First-principles data

When ThN(100) on CaO(100) is calculated with r²SCAN+rVV10 (remark: this method failed a lab check: work of separation), the work of separation is 0.790 J/m². When Lu2Se [P63/mmc, #194] is calculated with r2SCAN, the energy of formation is -1.18 eV/atom.